According to DFT (LDA), an isolated sheet of portlandite (CaH2O2) (N = 2 layers) has an electron affinity of 0.67 eV.
As measured, the (110) surface of GaP (F-43m) has a surface energy of 1.9 J/m² (zinc-blende, (110) face). According to MACE-MPA-0 (machine-learned potential), the (110) face of 3C-GaP (5.8-Å-thick slab) has a surface energy of 0.74 J/m².
According to PET-OMat-S (machine-learned potential), the Ag_Cu defect in face-centered cubic Cu (1 out of 27) has a substitution energy of 0.46 eV.
According to HSE06@PBE, ordered Ge0.5Si0.5O2 (space group P2_1) has a calculated smallest direct gap of 6.479 eV.